First-principles data

MgGa₂S₂Te₂ (C2, no. 5)
functional: MACE-MPA-0 (machine-learned potential)
formation energy: -0.68 eV per atom